Computed values

At the DFT-PBEsol level, Cu2InGaSe2Te2 (#5) (-1.5% biaxial strain in the (001) plane) shows a volume of 25.0 Å³/atom.